{"formula": "VZr2N2(001) slab", "sg": "C2/m", "case": "11.0 Å thick film", "xc": "DFT-PBEsol", "net moment [μB per atom]": 0.18}
{"formula": "AuUCsSe3(110) slab", "sg": "Cmcm", "case": "12.0 Å thick film", "xc": "DFT-r2SCAN", "net moment [μB per atom]": 0.33}